Simulation summary

1. SrPb2Sn (space group P3m1), species: O2: DFT (r2SCAN) exothermicity of the O2 uptake reaction 8.28 eV per molecule, O2 mass uptake (step 1) 0.9 %
2. CaPb2Sn (space group P4/mmm), species: O2: DFT (r2SCAN) exothermicity of the O2 uptake reaction 9.64 eV per molecule, O2 mass uptake (step 1) 1.4 %